First-principles data

In the lab, the (110) surface of GaP (F-43m) shows a surface energy of 0.94 J/m² ((110) face, fracture energy, fracture experiments). At the PBE+D3 level, 3C-GaP(110) surface (7.7 Å film) (remark: doubtful: it includes the strain energy of another functional's geometry) shows a specific surface energy of 0.9 J m⁻².
Experimentally, Cu (Fm-3m) has a mean surface energy of 1.725 J/m² (crystal-vapour). At the PBEsol level, fcc Cu(311) surface (7.5 Å film) shows a specific surface energy of 2.0 J m⁻².